Computed values

| crystal | space group | case | theory | remark | result |
|---|---|---|---|---|---|
| MoAl12 | Im-3 | neutral Al interstitial, 52-atom cell | optB88-vdW | doubtful | DOS near EF (about ±0.4 eV) 0.318 states/eV per atom |
| cubic Sn₂F₃Cl | P2₁3, No. 198 | neutral vacancy on the chlorine sublattice, supercell size: 24 atoms | HSE06 | - | calculated max. energy gap near EF 3.243 eV; calculated gap between the highest occupied and lowest unoccupied levels 0.320 eV; net spin magnetisation per cell 1 Bohr magnetons; maximum site-projected spin moment 0.027 Bohr magnetons |
| orthorhombic MgZn₂S₂Se | Imm2, No. 44 | - | SOGGA | - | directional harmonic mean hole mass ⟨1/mh*⟩⁻¹ 0.441 mₑ; Voigt–Reuss–Hill shear modulus 23.88 GPa; Hill Young's modulus EH 64.13 GPa; νH 0.343; longitudinal sound speed in the polycrystalline material 5.060 km/s |
| AgAuCu2F12 | C2 | - | r2SCAN | - | density 5.699 g cm⁻³; mean distance to the closest neighbouring atom 1.926 Å; lattice constant a 10.56 Å; unit-cell edge length b 8.439 Å; unit cell dimension c 4.855 Å; ∠(a, c) of the conventional cell 117.2 ° |
| Ca3Cu2 | P4/mbm | Pt substituting for Cu, 1 in 12 | r2SCAN+SOC | doubtful: it includes the strain energy of another functional's geometry | energy of substitution -2.13 eV |
| triclinic AuGaBrI₃ | P1, No. 1 | - | r2SCAN+D3(BJ) | doubtful | directional harmonic mean hole mass ⟨1/mh*⟩⁻¹ 1.959 mₑ |
| tetragonal Ba₄AgIn | P4/mmm, No. 123 | lead-for-silver substitution, 1/4 substitution | r2SCAN | - | lattice constant a 4.250 Å; unit cell dimension c 15.72 Å; doped-site bond distance d_avg, averaged over the 8 nearest neighbours 3.578 Å; volumetric strain based on volume per atom 1.910 % |
| trigonal Zn₃SiGe₂C₃S₃ | P31m, No. 157 | - | WC | doubtful: it includes the strain energy of another functional's geometry | enthalpy of mixing ΔH_mix from the P3m1 end members ZnGeCS and ZnSiCS -8.194 meV/atom |
| L12 NbRu₃ | - | tantalum-for-niobium substitution, 1/8 substitution | PBEsol | - | energy of substitution -0.21 eV |
| cubic Mo₃Ni | Pm-3n, No. 223 | - | LDA | - | V/N 13.8 Å^3/atom |
| monoclinic In₂SeS₄ | C2/m, No. 12 | - | rev-vdW-DF2 | - | directional harmonic mean hole mass ⟨1/mh*⟩⁻¹ 1.274 mₑ |
| tetragonal Ti₄Nb₃C₃N₄ | I4mm, No. 107 | phosphorus-for-nitrogen substitution (next to 1 Nb and 5 Ti), P doping level: 25% | vdW-DF | doubtful: the average over energy may be far from the value at the Fermi level itself, and can even change the other way | DOS near EF (about ±0.4 eV) 0.427 states/eV per atom |
| triclinic Ti₄Al₇Ge | P-1, No. 2 | dopants close together | HSE06 | - | DOS near EF (about ±0.4 eV) 0.380 states/eV per atom |
| rhombohedral WMoSe₄ | R3m, No. 160 | phosphorus-for-selenium substitution (site 4 of 4), 1/16 substitution | r2SCAN+rVV10 | - | lattice constant a 3.312 Å; unit cell dimension c 38.53 Å; doped-site bond distance d_avg, averaged over the 3 nearest neighbours 2.401 Å; volumetric strain based on volume per atom -1.689 % |
| D019 WIr3 | P63/mmc | (0001) surface, 6.6 Å film | BLYP | - | electron work function 5.04 eV |
| tetragonal SrAgGe₃ | I4mm, No. 107 | - | PET-OMat-S (machine-learned potential) | - | elastic stiffness constant C44 25.13 GPa; νH 0.366; longitudinal sound speed in the polycrystalline material 3.664 km/s; transverse wave speed cT in a polycrystalline solid 1.684 km/s; Debye temperature from elastic constants 199.4 K |